Calculated properties

Within SevenNet-0 (machine-learned potential), Na2ZnO2 (R-3m) (remark: doubtful: it relaxed to a cell whose proportions differ from the given one's by over 8%; without LO-TO splitting) is found to have a highest zone-center phonon frequency of 419 cm⁻¹.
WPtCu (I4mm) was studied in r2SCAN, where its calculated band gap equals 0.0 eV.
Ba2SiGeO6 (P21) was studied in PBEsol (remark: doubtful), where its mean distance to the nearest neighbour equals 1.861 Å.
BeCd4S5 (I-4) (at 0.5 GPa) was studied in HISS+SOC, where its calculated band gap equals 3.1 eV.
LaCr2SiGeC (P4mm) was studied in MACE-MPA-0 (machine-learned potential), where its volume equals 15 Å³ per atom.
Ni2MoWGe4Si4 (C222) (on the lattice of Ti2MoWGe4Si4) was studied in vdW-DF3-opt2, where its density of states within about 0.4 eV of the Fermi level equals 0.672 states/eV per atom.
Within PBEsol, La2LuY3Bi6 (C2/m) is found to have a bulk modulus of 57 GPa.
TiCrN2 (C2/m) was studied in HSE06 (remark: doubtful), where its largest spin moment on one atom equals 2.655 μB.